Computed values

We ran DFT-r2SCAN on tetragonal BaMgCuAs₂(100) surface in No. 119 (d_slab = 6.3 Å) and found that its DOS within ~0.2 eV of EF is 0.373 states/eV per atom.